* Mg2NiGa3 in Cmcm: LDA electronic density of states near the Fermi level (within about 0.4 eV) 0.341 states/eV per atom
* AgCu₂AsSe₄ in No. 42: LDA electronic density of states near the Fermi level (within about 0.4 eV) 0.311 states/eV per atom
* TiNb₅W₂Co₄ in No. 139: HSEsol (remark: doubtful: it includes the strain energy of another functional's geometry) mixing energy relative to Ti₃WCo₂ and Nb₃WCo₂ in the P4/mmm structure -37.59 meV/atom
* LaTiO₃ (lanthanum titanium trioxide) in No. 167, neutral oxygen-site vacancy, 30-atom cell, chemical potentials of the pure elements: MACE-MPA-0 (machine-learned potential) energy of formation 5.72 eV
* Hf₃TiSe₅Te₃ in No. 156: HSE06+D3(BJ) formation energy -1.26 eV atom⁻¹
* Ni₇Sn in No. 225, neutral nickel-site vacancy (next to 12 Ni), 32-atom supercell: PBEsol electronic density of states near the Fermi level (within about 0.4 eV) 1.315 states/eV per atom, spin polarisation of the electronic states near the Fermi level -42.56 %, net spin magnetic moment per cell 10.93 Bohr magnetons, highest spin magnetic moment among all atomic sites 0.693 Bohr magnetons
* InGa₄P₅ in No. 119: r2SCAN CBM effective mass 0.26 m₀
* HfS₂ (hafnium(IV) sulfide) in No. 166, 2D sheet, thickness of 3 layers: MGGAC CBM effective mass 0.48 m₀
* Mg₂Pd₃Sb(112̄0) surface in No. 164, 9.1 Å thin film: PBEsol surface energy per unit area 0.95 J/m2
* ZrNi2Sn in P63/mmc: MACE-MPA-0 (machine-learned potential) Voigt–Reuss–Hill shear modulus 77.06 GPa, Young's modulus (Voigt–Reuss–Hill average) 199.5 GPa, c11 278.2 GPa, c12 135.6 GPa, c13 87.77 GPa, c33 281.7 GPa
* PtCo₇Si₃Ge in No. 6, neutral silicon-site vacancy (site 2 of 3), 24-atom supercell: HSE06 electronic density of states near the Fermi level (within about 0.4 eV) 0.195 states/eV per atom, spin polarisation of the electronic states near the Fermi level 14.64 %, net spin magnetic moment per cell 19.92 Bohr magnetons, highest spin magnetic moment among all atomic sites 1.873 Bohr magnetons
* Pt13Ag3 in P-6m2: r2SCAN a 5.569 Å, c 9.286 Å
* In₃Al₃As₅Sb in No. 156, neutral arsenic-site vacancy (site 3 of 5), 36-atom cell, chemical potentials of the pure elements: r2SCAN energy of formation 3.04 eV
* Mg₂SeI₂ in No. 166, 2D sheet, thickness of 2 layers: HSE12 calculated lowest direct bandgap 4.275 eV
* V6Ga2C in I4/mmm: SG4 electronic density of states near the Fermi level (within about 0.2 eV) 0.842 states/eV per atom
* PdAgZn2 in P4/mmm, (110) surface, 6.0 Å film: HSE06 (remark: doubtful) electronic density of states near the Fermi level (within about 0.2 eV) 0.316 states/eV per atom
* BaZn(101̄0) surface in No. 194, 12.0 Å thin film: r2SCAN workfunction 2.53 eV
* InBiO4 in P2/c: r2SCAN calculated maximum gap around the Fermi energy 1.508 eV, calculated HOMO-LUMO energy gap ΔE_HL 0.238 eV
* Ag₃AsSe₄ in No. 31: r2SCAN CBM effective mass 0.12 m₀
* Mg4La2PtPd in Amm2, (010) surface, 6.4 Å film: r2SCAN+D3(BJ)+SOC electronic density of states near the Fermi level (within about 0.2 eV) 0.646 states/eV per atom
* WCr₅ in No. 12: r2SCAN formation energy 0.27 eV atom⁻¹
* Y₂Zr₂N₃ in No. 2: LDA electronic density of states near the Fermi level (within about 0.4 eV) 0.393 states/eV per atom
* Pd₇SnGe₂ in No. 139: PET-MAD-S 1.6 (machine-learned potential) frequency of the lowest Γ-point optical mode (negative values denote imaginary frequencies) 68.86 1/cm
* SrCa₂Mg₂Ga₂(112̄0) surface in No. 166, 9.7 Å thin film: r2SCAN+SOC electronic density of states near the Fermi level (within about 0.2 eV) 0.501 states/eV per atom
* NbVMoSi in No. 40: PBEsol calculated E_gap 0.00 eV
* ZrSe3 in P21/m, Bi substituting for Se (site 2 of 3), 1 in 24: r2SCAN+D3(BJ) a 5.298 Å, b lattice parameter 3.738 Å, c 9.624 Å, mean shortest interatomic distance from the doping site 2.699 Å, relative change in volume per atom -1.616 %
* V₂GaC MAX phase, gallium-site copper, 1 in every 8 substituted: MACE-MPA-0 (machine-learned potential) substitution energy E_sub 1.02 eV
* C in Fd-3m: GFN1-xTB (tight binding) Voigt–Reuss–Hill shear modulus 508.3 GPa, Young's modulus (Voigt–Reuss–Hill average) 1156 GPa, c11 1068 GPa, c12 261.2 GPa, c44 593.3 GPa, VRH Poisson's ratio 0.137; vs experiment: shear modulus 535.7 GPa (diamond, 298 K, isotropic average), Young's modulus 1143 GPa (diamond), C11 1077 GPa (diamond, single crystal, 298 K), C12 125 GPa (cubic, single crystal), C44 576 GPa (diamond, 300 K), Poisson's ratio 0.07 (diamond, 298 K)
* Ru2CuAl3 in Cmmm: PBEsol Debye temperature from elastic constants 528.0 K
* NbPt₂(110) surface in No. 71, 4.6 Å thin film: r2SCAN workfunction 4.68 eV
* MnP-type platinum monosilicide, platinum-site scandium, 1 in every 16 substituted: r2SCAN electronic density of states near the Fermi level (within about 0.4 eV) 0.271 states/eV per atom
* Zr₄PtGa₃ in No. 25, platinum-site gold, 1 in every 4 substituted: HSE06 substitution energy E_sub 1.32 eV